First-principles data

| Formula | Space group | Case | Functional | Remark | Electron affinity χ [eV] | experiment |
|---|---|---|---|---|---|---|
| InAl2PAs2 | I-4m2, No. 119 | (100) slab, 4.1 Å film | revTPSS | - | 3.67 | - |
| zirconium titanate | Pmn2_1, No. 31 | (100) slab, 3.9 Å film | DFT (PBE) | - | 3.35 | - |
| MgZn3O4 | Cm | (010) surface, 6.5 Å film | DFT (PBEsol) | - | 4.10 | - |
| wurtzite cadmium(II) sulfide | - | (10-10) slab, 14.3 Å film | r²SCAN+D4 | - | 4.39 | CdS (P63mc): electron affinity 4.5 eV (n-type) |
| 4H-tin(IV) sulfide | - | nanosheet, 2 layers | PBE+D3(BJ) | - | 5.28 | SnS2 (P-3m1): electron affinity 4.24 eV |
| PtSeTe | P3m1, No. 156 | (11-20) slab, 3.9 Å film | DFT (PBEsol) | - | 4.06 | - |
| MgHgZnTe3 | P3m1, No. 156 | (11-20) slab, 6.7 Å film | DFT (PBEsol) | - | 3.71 | - |
| Mo3WS4Se4 | R3m, No. 160 | nanosheet, 2 layers | hybrid DFT (HSE06) | doubtful | 3.50 | - |
| zinc-blende hafnium monocarbide | F-43m, No. 216 | (110) slab, 7.1 Å film | revTPSS | - | 2.87 | - |
| SnSi2Ge3 | Imm2 | (010) surface, 12.0 Å film, hydrogen-capped | HSE06@PBE | - | 3.27 | - |
| W4MoS10 | Cm | sheet, 1 layer | PBE+D3(BJ) | - | 3.88 | - |
| titania-II | Pbcn, No. 60 | (001) slab, 7.3 Å film | hybrid DFT (HSE06) | - | 4.02 | TiO2 (rutile, P42/mnm): electron affinity 3.9 eV (approximate) |
| GaAl3O6 | R-3, No. 148 | (11-20) slab, 9.8 Å film | DFT (LDA) | - | 4.66 | - |
| Si3GeSn2 | Imm2 | (100) surface, 4.1 Å film, hydrogen-capped | DFT (PBEsol) | - | 3.48 | - |
| Bi5SbSe9 | - | sheet | PBE+D3(BJ) | doubtful | 4.98 | - |
| In2GaAlSb4 | Cm, No. 8 | (010) slab, 9.1 Å film | DFT (PBE) | - | 3.86 | - |
| Na3Cl2Br | P-6m2 | (11-20) surface, 6.0 Å film | PBEsol+D3 | - | 1.61 | - |
| Mg2ZnO3 | Immm, No. 71 | (001) slab, 18.1 Å film | DFT (PBE) | - | 2.92 | - |
| Pb4S3Se | R-3m, No. 166 | (10-10) slab, 3.7 Å film | DFT (PBE) | - | 3.56 | - |
| YLuAsBi | R3m, No. 160 | (11-20) slab, 4.2 Å film | DFT (PBE) | - | 3.65 | - |
| calcium zirconium oxide | P3m1, No. 156 | (11-20) slab, 3.5 Å film | HSE06@PBE | - | 1.48 | - |
| CdSn3O4 | Amm2, No. 38 | nanosheet, 1 layer | PBE+D3(BJ) | doubtful | 3.58 | - |
| tetragonal tin(II) fluoride | - | (001) slab, 6.2 Å film | DFT (PBEsol) | - | 2.96 | - |
| lanthanum aluminum oxide | I4/mcm, No. 140 | (100) slab, 5.4 Å film | PBE+D3(BJ) | - | 2.11 | - |
| zinc-blende aluminium antimonide | - | (110) slab, 4.4 Å film | PBE+D3(BJ) | - | 3.51 | electron affinity 3.65 eV (single crystal, (110) face, photoelectric threshold minus gap) |
| CaH4CdO4 | P2/m, No. 10 | nanosheet, 3 layers | DFT (LDA) | - | 2.23 | - |
| In3GaSe3S | Cm, No. 8 | nanosheet, 1 layer | rev-vdW-DF2 | - | 4.75 | - |
| wurtzite mercuric selenide | - | (11-20) slab, 8.9 Å film | hybrid DFT (HSE06) | - | 4.41 | - |
| stannous oxide | - | nanosheet | hybrid DFT (HSE06) | - | 2.05 | - |
| GeTiO4 | P-42_1m, No. 113 | (100) slab, 6.8 Å film | DFT (r2SCAN) | - | 5.55 | - |
| cesium lead tribromide | Pnma, No. 62 | (010) slab, 6.7 Å film | revPBE | - | 2.25 | - |
| InAlN2 | I-42d, No. 122 | (110) slab, 5.0 Å film | DFT (PBE) | - | 4.28 | - |